LDA predicts that TaNbCo6 (space group P4/mmm) has a formation energy of -0.31 eV per atom. vdW-DF-cx predicts that cubic perovskite BaNbO3 (space group Pm-3m) has a formation energy of -3.01 eV per atom. PBE predicts that Fe2PI (space group R-3m) has a formation energy of 0.03 eV per atom. SevenNet-l3i5 (machine-learned potential) predicts that MnCoNi2 (space group Pmmm) has a formation energy of 0.00 eV per atom.